Cs2K2Ag2SbBi (Pm, No. 6); HSE06 (remark: doubtful: it includes the strain energy of another functional's geometry); mixing enthalpy with respect to Amm2 K4Ag2SbBi and Amm2 Cs4Ag2SbBi: 16.85 meV/atom